We ran DFT (PBE) on ordered Sc0.6Ga0.2Al0.2N (R3m, no. 160) and found that its incompressibility is 208 GPa. We ran PBE+U on Ti2MnSr2O7 (P-42_1m, no. 113) and found that its lattice parameter a is 8.502 Å and its c lattice constant is 5.463 Å. When InKP2S7 (C2, no. 5) (-1.5% isotropic strain within the (001) plane) is calculated with DFT (PBEsol) (remark: doubtful), the hole effective mass (harmonic mean over directions) is 0.911 m₀. We ran TPSS on rock-salt HfN (remark: doubtful) and found that its mean Fermi velocity ⟨vF⟩ is 10.84 10⁵ m/s.